bare monoclinic ZrO2(-111), surface Zr atom (bonded to 6 O, and to C of the adsorbate; 0.9 Å below the adsorbate-free surface's top heavy atom) beside intact adsorbed AlMe2Cl, coverage 0.75 per nm²
functional: r2SCAN ΔSCF on r2SCAN+rVV10 geometries
remark: its lab check passed, but had no case like this; less sure for a transition metal in a compound
Zr 3d5/2 relative binding energy (substrate line set to zero): 0.15 eV
initial-state Zr 3d5/2 chemical shift referenced to the substrate signal: 0.12 eV
core-hole screening contribution to the Zr 3d5/2 BE shift relative to the substrate signal: 0.03 eV